DFT results

With RPBE on rescaled r2SCAN geometries (VASP), we obtain for N interstitial at the (111) intrinsic stacking fault in Au (Fm-3m) (relative to its lowest site in the bulk) (remark: not checked against measurements) a site energy at 3.0 Å from the fault center with 4 Au neighbors of -0.044 eV. With HSE06 on r2SCAN geometries (VASP), we obtain for substitutional V on the Ge site at the (111) extrinsic stacking fault in Ge (Fd-3m) (charge +1, relative to its site in the bulk) (remark: not checked against measurements; the cell has little or no gap; the charge may not stay on the guest) a site energy ΔE in a cubic (ABC) stacking environment, 1.2 Å from the central plane of the planar defect of -0.010 eV, an E_seg (hexagonal stacking, 2.0 Å from the fault midplane) of 0.017 eV and a site energy ΔE in a cubic (ABC) stacking environment, 5.3 Å from the central plane of the planar defect of -0.022 eV. With PBEsol on rescaled r2SCAN geometries (VASP), we obtain for interstitial Au at the intrinsic stacking fault on (111) in Si (Fd-3m) (charge +1, relative to its lowest site in the bulk) (remark: not checked against measurements) a site energy at 0.0 Å from the fault center with 6 Si neighbors of -0.274 eV. Calculations on selenium on an aluminum site at a coherent twin boundary (CTB) on (111) in Al (Fm-3m) (relative to its site in the bulk) with r2SCAN (VASP) (remark: not checked against measurements; the reference site may not be converged; a lower structure may be missing) yield an E_seg (hexagonal stacking, 0.0 Å from the fault midplane) of -0.080 eV, a site energy ΔE in a cubic (ABC) stacking environment, 2.3 Å from the central plane of the planar defect of -0.066 eV, a site energy ΔE in a cubic (ABC) stacking environment, 4.6 Å from the central plane of the planar defect of -0.028 eV and a site energy ΔE in a cubic (ABC) stacking environment, 6.9 Å from the central plane of the planar defect of -0.023 eV. Calculations on H interstitial at the (111) intrinsic stacking fault in GaP (F-43m) (charge +1, relative to its lowest site in the bulk on the polar fault's lower-energy side) with r2SCAN (VASP) (remark: not checked against measurements; uncertain by about 0.005 eV from the potential step across the fault) yield a site energy at 3.2 Å from the fault center toward the anion face, next to 1 P of -0.009 eV, a site energy at 4.6 Å from the fault center toward the anion face, next to 1 P of 0.009 eV, a relative energy of the site coordinated by 1 P, 4.8 Å from the fault centre towards the cation-terminated face of -0.023 eV, a relative energy of the site coordinated by 1 P, 9.4 Å from the fault centre towards the cation-terminated face of 0.009 eV, a relative energy of the site coordinated by 1 P, 11.7 Å from the fault centre towards the cation-terminated face of 0.461 eV and a relative energy of the site coordinated by 1 P, 12.6 Å from the fault centre towards the cation-terminated face of 0.010 eV. Calculations on calcium on a gallium site at a coherent twin boundary (CTB) on (111) in AsGa (F-43m) (a rotation twin, charge -1, relative to its site in the bulk on the polar fault's lower-energy side) with r2SCAN (VASP) (remark: not checked against measurements; uncertain by about 0.005 eV from the potential step across the fault) yield an E_site (hexagonal stacking, 1.2 Å from the fault midplane toward the anion face) of -0.073 eV, a relative energy of the site with local cubic stacking 2.0 Å from the fault midplane on the cation-face side of -0.112 eV, a relative energy of the site in a cubic-stacked layer 4.5 Å from the fault centre towards the anion-terminated face of 0.006 eV and a relative energy of the site with local cubic stacking 5.3 Å from the fault midplane on the cation-face side of 0.002 eV. With r2SCAN (VASP), we obtain for C_Sb at the (110) APB in GaSb (F-43m) (charge -1, relative to its site in the bulk) (remark: not checked against measurements) a site energy at 1.2 Å from the fault center with 3 Ga and 1 Sb neighbors of 0.201 eV, a site energy at 3.2 Å from the fault center with 4 Ga neighbors of -0.006 eV and a site energy at 5.4 Å from the fault center with 4 Ga neighbors of -0.002 eV. Calculations on S_P at the (111) intrinsic stacking fault in InP (F-43m) (charge +1, relative to its site in the bulk on the polar fault's lower-energy side) with HSE06 on r2SCAN geometries (VASP) (remark: not checked against measurements; uncertain by about 0.005 eV from the potential step across the fault) yield an E_site (hexagonal stacking, 0.4 Å from the fault midplane toward the anion face) of 0.009 eV and a relative energy of the site with local hexagonal stacking 3.0 Å from the fault midplane on the cation-face side of -0.008 eV. Calculations on an interstitial sodium atom at a (0001) triple Shockley fault (3SSF) with (5,3) stacking in CSi (P6_3mc) (4H polytype, Zhdanov numbers counted towards the Si face, charge +1, relative to its lowest site in the bulk on the polar fault's lower-energy side) with PBEsol on rescaled r2SCAN geometries (VASP) (remark: not checked against measurements; uncertain by about 0.01 eV from the potential step across the fault) yield a site energy at 2.2 Å from the fault center toward the anion face, next to 4 C of 1.445 eV and a site energy at 2.5 Å from the fault center toward the cation face, next to 3 C and 3 Si of 0.189 eV. With RPBE on rescaled PBEsol geometries, we obtain for the tungsten impurity atom on the (111) facet of Cu (Fm-3m) (unreconstructed, with the A step (close-packed, with a square microfacet), on the vicinal (557) surface with terraces 12.4 Å wide, one W per 7.6 Å of step, relative to W in place of a top-layer Cu atom in the terrace's middle) (remark: not checked against measurements) a site energy for substitution of a step-edge Cu atom of 0.67 eV, a relative energy of the solute on a first-layer Cu lattice site at the base of the step of -0.25 eV, an E_site (solute adatom attached to the step, μ_Cu = E_bulk per atom) of 1.35 eV and a relative energy of the adatom-on-terrace configuration (additional Cu atom taken at the bulk energy per atom) of 2.35 eV. Calculations on N interstitial at the (111) intrinsic stacking fault in Ag (Fm-3m) (relative to its lowest site in the bulk) with RPBE on rescaled r2SCAN geometries (VASP) (remark: not checked against measurements) yield a site energy at 0.0 Å from the fault center with 6 Ag neighbors of -0.152 eV. With RPBE on rescaled PBEsol geometries, we obtain for the solute Cd on the (111) surface of Ni (Fm-3m) (unreconstructed, with the B step (close-packed, with a triangular microfacet), on the vicinal (332) surface with terraces 11.3 Å wide, one Cd per 7.3 Å of step, relative to Cd in place of a top-layer Ni atom in the terrace's middle) (remark: not checked against measurements) a site energy for substitution of a step-edge Ni atom of -0.33 eV, a relative energy of the solute on a first-layer Ni lattice site at the base of the step of 0.99 eV, an E_site (solute adatom attached to the step, μ_Ni = E_bulk per atom) of -0.30 eV and a relative energy of the adatom-on-terrace configuration (additional Ni atom taken at the bulk energy per atom) of 0.03 eV.